DFT results

- CaPd4AlSn2 (R-3m): r²SCAN formation enthalpy -0.69 eV per atom